| crystal | symmetry | functional | result |
|---|---|---|---|
| MgCo4Si6 | I-42m | r2SCAN meta-GGA | real permittivity ε′ at 633 nm 12; ε_2 at 633 nm 13 |
| BiNa₂CsBr₆ | R3, #146 | r2SCAN shifted to the HSE06 gap with spin–orbit coupling | E_onset (direct absorption, α = 1/μm) 3.26 eV; computed blueshift of the absorption onset from the bandgap 0.03 eV; E_onset (direct absorption, α = 10/μm) 3.30 eV; direct absorption coefficient at 589 nm 0.00 per μm; theoretical maximum power conversion efficiency of a 0.5 μm thick solar cell from direct absorption 2.5 % |
| Cd₂La₃Sb₃O₁₄ | R3̄m, #166 | r2SCAN meta-GGA | E_g (r2SCAN, no SOC) 2.74 eV |
| Ba2MgV2Si4O14 | P1 | r2SCAN+U | Ba 5p electron count per atom (filled states) 5.9; band center ε_5p − E_VBM of occupied Ba states -12.82 eV; V 3d electron count per atom (filled states) 3.2; band center ε_3d − E_VBM of occupied V states -2.70 eV; Si 3p electron count per atom (filled states) 0.9; band center ε_3p − E_VBM of occupied Si states -7.31 eV |
| Ni₂AcLaSb₂ | P3̄m1, #164 | r2SCAN meta-GGA | plasma energy 2.26 eV; root mean square (RMS) electron velocity on the Fermi surface 3.95 ×10⁵ m/s; ρλ 40.0 ×10⁻¹⁶ Ω m²; ω_p,min 1.27 eV; max. plasma freq. 2.62 eV; best-axis ρλ 31.1 ×10⁻¹⁶ Ω m² |
| SnSr₅Ge₂ | I4/mcm, #140 | r2SCAN meta-GGA | DOS at the Fermi level 0.11 per eV per atom |
| PuBiSr₂O₆ | C2/m, #12 | HSE06 hybrid DFT | computed lowest direct bandgap 2.38 eV |
| thiospinel Ti₂CuS₄ | - | r2SCAN meta-GGA | real permittivity ε′ at 633 nm 7.1; ε_2 at 633 nm 9.4 |
| V₄GeSiN₂ | P6̄m2, #187 | r2SCAN meta-GGA | Si 3p electron count per atom (filled states) 2.9; barycentre of the filled part of the Si 3p band referenced to the Fermi energy -4.01 eV; N 2p electron count per atom (filled states) 4.1; barycentre of the filled part of the N 2p band referenced to the Fermi energy -6.41 eV |
| UCa₅N₄ | C2/m, #12 | r2SCAN meta-GGA | atomic volume 19 Å^3/atom |
| MnRu2Ir5 | I4/mmm | r2SCAN meta-GGA | principal EFG component V_zz at the Mn site -0.69 ×10²¹ V/m²; quadrupole asymmetry parameter for manganese 0.00; unsigned quadrupole coupling constant (QCC) of Mn 5.52 MHz; highest Mn NQR frequency 1.66 MHz; principal EFG component V_zz at the Ru site -0.92 ×10²¹ V/m²; quadrupole asymmetry parameter for ruthenium 0.00 |
| V₄Mn₃GdO₁₂ | R3̄, #148 | r2SCAN+U | in-plane (ab) electron effective mass 2.6 m0; electron m* (∥ c) 2.0 m0 |